Calculated properties

When ZrBa6Se5S3 [Fmm2] is calculated with MACE-MPA-0 (machine-learned potential), the formation energy is -1.92 eV per atom. We ran HSE06 on Ag2B [Immm] and found that its formation energy is 0.93 eV per atom. We ran r2SCAN+D3(BJ) on Nb2MoS5Se [Cm] and found that its formation energy is -1.17 eV per atom. When MgCdAsO4F [C2/c] is calculated with r2SCAN+D3(BJ)-ATM (remark: doubtful: it includes the strain energy of another functional's geometry), the formation energy is -2.15 eV per atom. We ran SevenNet-l3i5 (machine-learned potential) on Mn2As3P5 [P1] and found that its formation energy is -0.27 eV per atom. We ran vdW-DF3-opt1 on TiP4 [C2/m] and found that its formation energy is -0.45 eV per atom. We ran PBEsol on ScSi [Pnma] and found that its formation energy is -0.91 eV per atom. We ran optB88-vdW on PtPdGe [P63mc] and found that its formation energy is -0.35 eV per atom. We ran PET-OMAD-S (machine-learned potential) on ZnSc2Zr3 [P4/mmm] and found that its formation energy is -0.08 eV per atom. When PtSiP2 [P-4m2] is calculated with r2SCAN-L, the formation energy is -0.31 eV per atom. We ran HSE06 on Ba4SbP [P4/mmm] and found that its formation energy is -0.97 eV per atom. When AgInGeTe4 [I-4] is calculated with PBEsol, the formation energy is -0.11 eV per atom.